Within LAK on r2SCAN geometries, diamond:Al (Fd-3m host, 0.781% Al occupancy of the C sites, 1.4×10²¹ dopants per cm³) (neutral dopants in a periodic supercell, undoped r2SCAN lattice parameters, without SOC) (remark: not checked against measurements; its carriers are neither clearly free nor bound) is found to have a CBM shift upon doping, with host-core alignment of 0.039 eV, a retained spectral weight at the conduction band minimum (CBM) of 96 %, an Al character at the bottom of the conduction band of 1.3 % and a CBM spin splitting (minority − majority) of 0.010 eV.